DFT results

MoAl3B8 (No. 69) was studied in r²SCAN, where its E_f equals -0.12 eV per atom.